DFT results

r2SCAN + T-matrix and Boltzmann transport gives a Fe-on-Si substitution in 4H-CSi (4H, Si(h) site, charge state -1, 5 unpaired electrons, free-carrier scattering neglected, defect concentration 1×10²⁰ cm⁻³) (remark: this method missed its lab check on dopants that give free carriers; leaves out scattering by the defect's spin or reorientation) an average phonon-defect scattering rate at 2 THz due to the mass difference only of 0.076 ns⁻¹, an average phonon-defect scattering rate at 3 THz due to the mass difference only of 0.44 ns⁻¹, an average phonon-defect scattering rate at 4 THz due to the mass difference only of 1.8 ns⁻¹, an average phonon-defect scattering rate at 6 THz due to the mass difference only of 22 ns⁻¹, an average phonon-defect scattering rate at 8 THz due to the mass difference only of 100 ns⁻¹ and an average phonon-defect scattering rate at 12 THz due to the mass difference only of 46 ns⁻¹.